Simulation summary

Crystal & System & Theory & Remark & Result \\
\hline
noncrystalline SiO$_{2}$ with a mixed termination of Me3SiO (2.1 per nm²) and OH (2.1 per nm²) & etch step (*O)3Si(OH) + H2O(g) → (*O)2Si(OH)2 + *OH (H2O breaking the Si-O back bond), Si site, reactant r(Si-O) = 1.60, 1.61, 1.62, 1.65 Å, rupture of the 1.65 Å bond, A$_{cell}$ = 1.45 nm² & r²SCAN+rVV10 & this method missed its lab check on barriers; a higher saddle may lie on the way; one patch of a glass that a learned potential made; one site of one small amorphous model & ΔE‡ relative to the adsorbed reactants 1.55 eV; E(TS) − E(separated reactants) 0.96 eV; back-reaction barrier 1.09 eV \\
Si(100)-(2×1), with one H on each dimer atom & reaction Si-H* + GaEt3 → Si-GaEt2* + C2H6 (ligand exchange on a hydrogen-ended surface), 1.18 nm² cell & HSE06-D3(BJ)//r²SCAN+rVV10 & not checked against measurements & barrier height ΔE‡ referenced to the adsorbed reactant state 0.96 eV; ΔE‡ relative to separated reactants 0.19 eV; E(TS) − E(adsorbed products) 1.67 eV; overall energy barrier including desorption (largest rise from any state to a subsequent one) 0.96 eV \\